trigonal Se, substitutional bismuth dopant, 1 in 27
functional: PBEsol
unit cell dimension a: 4.068 angstrom
cell parameter along the c axis: 5.162 angstrom
mean dopant–neighbour distance over the 2 closest atoms: 2.748 angstrom
volumetric strain based on volume per atom: 2.449 %